Calculated properties

HSE06 hybrid DFT gives the (110) surface of Zr4NS (I41md) (8.4 Å film) a calculated band-gap energy of 0.00 eV.